When a Cl atom (bonded to 3 Mo of the surface; one of 3 alike) of reacted NbCl5 (split into Cl2Nb (on Mo) and 3 × Cl (on Mo)) on pristine molybdenum (110) substrate (coverage 0.89 × 10¹⁴ cm⁻²) is calculated with r²SCAN on r²SCAN+rVV10 geometries (remark: other products may be lower), the net Bader charge of the chlorine atom in the ground state is -0.66 e, the net Bader charge of the core-ionized chlorine atom, core-hole charge included is -0.13 e, the extra electrons in the adsorbate's Bader volumes with the core hole relative to the ground state (overestimate of charge transfer) is 0.58 and the spread of the Cl 2p3/2 initial-state shifts across like atoms (highest minus lowest) is 0.16 eV.
When the reaction Co(tmeda)Cl2* → Co(CH3N(CH2)CH2CH2N(CH3)CH3)Cl2* + H* on Co/Si-terminated CoSi(100) precovered with 2.6 N(CH3)2 per nm² (1.56 nm² cell, tmeda: tetramethylethylenediamine) is calculated with harmonic transition-state theory on rev-vdW-DF2 (remark: this method missed its lab check on clean surfaces' barriers; an adsorbed state may be short-lived; the barrier may be far too high, as the path may not begin at the reactant's lowest pose; may be too fast, as any rise to the separated fragments isn't counted), the log10 k_fwd (s⁻¹) at 200 °C is -2.4, the log10 k_fwd (s⁻¹) at 300 °C is 0.3 and the log10 k_fwd (s⁻¹) at 400 °C is 2.3.
When an O atom (bonded to C and Si, and to W of the surface; one of 2 alike) of intact adsorbed Si(OEt)4 on bare W(110) (coverage 0.88 per nm²) is calculated with r²SCAN on r²SCAN+rVV10 geometries (remark: partly dissociated, with a bond stretched by over 18%; at best metastable, as a reacted form is lower), the net Bader charge of the oxygen atom in the ground state is -1.36 e, the net Bader charge of the core-ionized oxygen atom, core-hole charge included is -0.83 e, the extra electrons in the adsorbate's Bader volumes with the core hole relative to the ground state (overestimate of charge transfer) is 0.58 and the spread of the O 1s initial-state shifts across like atoms (highest minus lowest) is 0.21 eV.
We ran r²SCAN-D4/SMD//B3LYP-D4 on the aqueous etch step in which water breaks the Ge-O bond of Ge(OH)3-OSiH3 (cluster model for SiGe oxide) (microsolvated with 1 extra H2O, in neat H2O, associative (via adduct)) (remark: this method missed its lab check; the change with temperature is unreliable) and found that its log₁₀(k_TST/s⁻¹) per bond (pure H₂O, 80 °C) is 2.2 and its log₁₀(k_TST/s⁻¹) per bond (pure H₂O, 160 °C) is 2.5.